Computed values

DFT-r2SCAN run on AgNb2O6 in P2_1/c finished: hole effective mass along [010] = 4.4 mₑ, hole effective mass at 23° from the a axis = 4.9 mₑ, valence-band hole effective mass at an angle of 23° to the reciprocal axis c* = 10 mₑ
DFT-r2SCAN run on Ir4CuB3 in Pmmm finished: mean atoms-in-molecules (AIM) basin volume for Ir = 15.4 Å³, mean atoms-in-molecules (AIM) basin volume for Cu = 10.7 Å³, mean atoms-in-molecules (AIM) basin volume for B = 6.0 Å³
r²SCAN+U run on Cu3Fe(PO4)4 in Pm finished: density = 3.50 g/cm³
DFT-r2SCAN run on Sc4AuC2Bi in P-6m2 finished: electronic density of states at the Fermi level N(E_F) = 0.40 per eV per atom